Calculated properties

atomic Zn adsorbed on Mo(110) was studied in rev-vdW-DF2, where its minimum adsorbate–surface Zn–Mo distance equals 2.62 Å.